Calculated properties

HSE06 on r2SCAN geometries gives an O atom (bonded to 1 In, 1 Ga and 1 Zn; 3.92 Å from the defect) at an O vacancy holding one H (charge -1; as H on metal; the missing O was bonded to 2 In and 1 Ga; nearest metals Zn at 1.7 Å, In at 2.0 Å, In at 2.5 Å, Zn at 3.0 Å and Ga at 3.5 Å) in a-InGaZnO4 (cooling rate 270 K/ps) (remark: such values missed their lab check; a learned potential made the glass; it may ionize in a larger cell; metals trap two of the electrons, and in HSE06 such forms are almost never as stable as charge +1) a ¹⁷O quadrupole coupling constant (C_Q) of 4.35 MHz.